Calculated properties

Within RPBE//rev-vdW-DF2, CH2OH* on Ru(10-15) bearing 2.4 pre-adsorbed N,N′-dimethylacetamidinate (Me-amd) ligands per nm² (1.69 nm² cell, Me-amd: N,N'-dimethylacetamidinate) (remark: the same calculation in rev-vdW-DF2 missed its lab check on clean surfaces; the clean surface's cell may differ in width) is found to have a change in adsorbate binding energy from the clean surface (positive = weakened, negative = strengthened) of 0.90 eV.
Within r2SCAN+rVV10//rev-vdW-DF2, Mo(PhEt)2 adsorbed on Mo(110) precovered with 9.1 CO per nm² (1.75 nm² cell, PhEt: ethylbenzene) (remark: the same calculation in rev-vdW-DF2 missed its lab check on clean surfaces; includes a transfer of charge that depends on the cell, and is probably overstated; it binds differently on the clean surface) is found to have a change in adsorbate binding energy from the clean surface (positive = weakened, negative = strengthened) of 0.13 eV.